Computed values

We ran HISS on a (100)-oriented surface of orthorhombic IrFe5 (Cmmm) (8.1 Å film) and found that its density of states within about 0.2 eV of the Fermi level is 0.201 states/eV per atom, its spin polarisation near the Fermi level is 0.75 % and its largest spin moment on one atom is 3.290 μB. When a (0001)-oriented surface of rhombohedral Ti12Zr6O (R-3m) (9.6 Å film) is calculated with r²SCAN, the density of states within about 0.2 eV of the Fermi level is 1.568 states/eV per atom. When the (11-20) surface of NbMoRuC (P-6m2) (6.0 Å film) is calculated with HSE, the density of states within about 0.2 eV of the Fermi level is 0.453 states/eV per atom. We ran GGA-PBEsol on a (100)-oriented surface of orthorhombic Ir2Mo (Pnma) (9.5 Å film) and found that its density of states within about 0.2 eV of the Fermi level is 0.949 states/eV per atom. When a (100)-oriented surface of orthorhombic Ni2Sc2Si (Immm) (7.8 Å film) is calculated with GGA-PBEsol, the density of states within about 0.2 eV of the Fermi level is 0.790 states/eV per atom. We ran WC on a (010)-cut slab of AlGa2Ru3 (about 13 Å thick ({110} on the underlying cubic axes)) and found that its density of states within about 0.2 eV of the Fermi level is 1.013 states/eV per atom. When a (010)-oriented surface of monoclinic Pt2La3Ge4 (C2/m) (8.7 Å film) is calculated with HSE12s, the density of states within about 0.2 eV of the Fermi level is 0.618 states/eV per atom. When a (100)-oriented surface of tetragonal Zn2IrMg (I-4m2) (7.5 Å film) is calculated with r²SCAN (remark: doubtful), the density of states within about 0.2 eV of the Fermi level is 0.528 states/eV per atom. When a (010)-oriented surface of orthorhombic Al2GaCuIr2Ti3 (Amm2) (12.4 Å film) is calculated with HSE12s, the density of states within about 0.2 eV of the Fermi level is 0.482 states/eV per atom. We ran HSE on a (11-20)-oriented surface of hexagonal Mo2CSi (P-6m2) (7.4 Å film) and found that its density of states within about 0.2 eV of the Fermi level is 0.405 states/eV per atom. When a (110)-oriented surface of tetragonal Mo5WTa4 (P4/mmm) (6.8 Å film) is calculated with r²SCAN+SOC (remark: doubtful), the density of states within about 0.2 eV of the Fermi level is 0.980 states/eV per atom. When the (001) surface of CaMgIn (Pnma) (4.4 Å film) is calculated with r²SCAN+SOC, the density of states within about 0.2 eV of the Fermi level is 1.080 states/eV per atom.